DFT results

Crystal  Space group  Case  Theory  Result
Ca<sub>2</sub>Mg<sub>3</sub>Al  No. 166  -  PBEsol  lowest optical phonon at the zone centre (negative if imaginary) 125.2 cm⁻¹; resistivity from phonons at 300 K (in the basal plane) 17.63 μΩ cm; resistivity from phonons at 300 K (along c) 11.98 μΩ cm; electron-phonon coupling constant λ 0.316; electrons' mean free path at 300 K 9.354 nm
AgGaSeTe  No. 24  -  PET-OMAD-S (machine-learned potential)  lowest optical phonon at the zone centre (negative if imaginary) 19.23 cm⁻¹
WH  P63/mmc  -  MACE-MPA-0 (machine-learned potential)  lowest optical phonon at the zone centre (negative if imaginary) 118.9 cm⁻¹
Cd3HgSn4S4  Cm  +2% uniaxial strain along [001], other dimensions held  PBEsol  lowest optical phonon at the zone centre (negative if imaginary) 26.12 cm⁻¹